compound; space group; case; theory; result
HfGe₃O₈; P-3m1; -; DFT-PBEsol; compression modulus 190 GPa
B₂₅C₆N₂₅; Cm; start: r²SCAN; GW (G0W0 from r2SCAN); computed energy band gap 3.41 eV